Computed values

Compound; Symmetry; Functional; Result
FePdPt2; P4/mmm; r2SCAN meta-GGA; "max. atomic moment 3.60 μB; μ_0M_s 0.00 T; modulus of the electron spin polarization P(EF) 0.00 %; E(lowest non-FM order) − E(FM) -17 meV per magnetic atom"
(110) TaReOsAl surface; F-43m; r2SCAN meta-GGA; WF 4.78 eV
CaCuNiTe3; Ama2; r2SCAN meta-GGA; E_f -0.55 eV atom⁻¹
Sr2Th4H13; Pmm2; r2SCAN meta-GGA; volume 13.6 Å³/atom